[PBEsol] Sc2MnAgC (space group #123) (remark: not the ground state): K_0 = 102 GPa
[PBEsol+D3] cuprous hydride (space group #186), +2.4% biaxial strain in the (0001) plane: calculated band gap = 0.4 eV